First-principles data

| Formula | System | Theory | Remark | Result |
|---|---|---|---|---|
| hydroxylated (101) surface of α-cristobalite SiO2, 4.9 OH nm⁻², all single silanols | reaction O-MoCl4* + H2O + H2O → O-MoCl3(OH)* + HCl + H2O (co-reactant's ligand exchange; following O-H* + MoCl5 → O-MoCl4* + HCl; the grafted Mo is bonded to one O of the surface), 1.63 nm² surface cell | transition-state theory on RPBE//r²SCAN+rVV10 | r2SCAN+rVV10 missed its lab check on barriers; the products lie above the transition state; the saddle may be that of another motion | log10 of the rate constant of crossing the barrier in s⁻¹ (from an intermediate, 100 °C) 4.3; log10 of the rate constant of crossing the barrier in s⁻¹ (from an intermediate, 200 °C) 6.5; log10 of the rate constant of crossing the barrier in s⁻¹ (from an intermediate, 300 °C) 7.9; log10 of the rate constant of crossing the barrier in s⁻¹ (from an intermediate, 400 °C) 8.9 |
| Si(110) with H termination away from the reaction site | reaction Si2H6(g) → Si2H5* + H* (dissociative adsorption) at two bonded surface atoms (bare Si and bare Si), 1.25 nm² surface cell | transition-state theory on r²SCAN+rVV10 | this method missed its lab check on barriers | log10 of the rate constant of crossing the barrier in s⁻¹ (from the adsorbed state, 800 °C) 10.8; log10 of the rate constant of crossing the barrier in s⁻¹ (from the adsorbed state, 1000 °C) 11.1 |
| Si(110) with H termination away from the reaction site | reaction Si2H6(g) → SiH3* + SiH3* (dissociative adsorption) at two bonded surface atoms (bare Ge and bare Ge), 1.25 nm² surface cell | transition-state theory on HSE06-D3(BJ)//r²SCAN+rVV10 | r2SCAN+rVV10 missed its lab check on barriers | log10 of the rate constant of crossing the barrier in s⁻¹ (from the adsorbed state, 800 °C) 8.2; log10 of the rate constant of crossing the barrier in s⁻¹ (from the adsorbed state, 1000 °C) 8.8 |